Calculated properties

We ran r2SCAN on the (10-11) surface of TiMoN2 (space group P63/mmc) and found that its surface energy is 1.15 J/m2.